Simulation summary

Ti₃PtSi₄ (P2₁/m, #11), uniaxial [100] strain of +2.4%
functional: PBE
lattice constant a: 6.874 Å
lattice constant b: 3.663 Å
lattice constant c: 9.601 Å
density: 6.199 g/cm³
mean distance to the nearest neighbour: 2.485 Å
shortest distance from Ti to its first shell of neighbours: 2.505 Å

BiSbSeTe₂ (Cm, #8), +3% (001) biaxial strain
functional: PBE+D3(BJ)
lattice constant a: 20.73 Å
lattice constant b: 4.366 Å
lattice constant c: 7.186 Å
density: 6.854 g/cm³
mean distance to the nearest neighbour: 2.984 Å
shortest distance from Se to its first shell of neighbours: 2.866 Å